Simulation summary

formula	symmetry	case	theory	remark	result	observed
Cd$_{2}$Hg$_{4}$Se$_{3}$Te$_{3}$	No. 8	V$_{\mathrm{Te}}^{0}$ (next to 1 Cd and 3 Hg), 36-atom supercell, elemental reference states	DFT (PBEsol)	-	formation energy E$_{f}$ 1.55 eV	-
CdS$_{5}$Sn$_{5}$Te	No. 8	-	DFT (PBEsol)	-	E$_{form}$ -0.41 eV atom⁻¹	-
Cs2SnBrI3	Immm	(100) surface, 14.4 Å film	hybrid DFT (HSE06)	-	mean nearest-neighbor separation 3.261 Å; slab thickness d between the centres of the outermost atoms 11.81 Å; shortest interatomic contact 2.766 Å	-
CdTe	No. 136	-	HSE12+SOC	-	calculated bandgap energy 1.60 eV	CdTe (cubic, F-43m): band gap = 1.45 eV
CsRbMgSn	Amm2	Sb substituting for Sn (site 1 of 2), 1 in 8	TM	doubtful	net spin magnetization integrated over the cell 0.254 μ_B; maximum site-projected spin moment 0.006 μ_B	-
BIr$_{4}$Mg$_{2}$Sc$_{2}$	No. 139	Cd$_{\mathrm{Mg}}$, on 1 of 8 sublattice sites	r²SCAN+D3(BJ)	-	mean density of states in a window of roughly ±0.4 eV centred on E$_{F}$ 0.261 states/eV per atom	-
F$_{8}$MgO$_{2}$V$_{2}$	No. 12	2D sheet, 1L	r²SCAN+D3(BJ)	-	mean nearest-neighbor separation 1.753 Å; out-of-plane distance between the outermost atoms 6.047 Å; lattice parameter a 6.403 Å; lattice parameter b 8.448 Å	-
Cu2Al3	P-3m1	Sc substituting for Cu, 1 in 18	DFT (r2SCAN)	-	mean density of states in a window of roughly ±0.4 eV centred on E$_{F}$ 0.304 states/eV per atom	-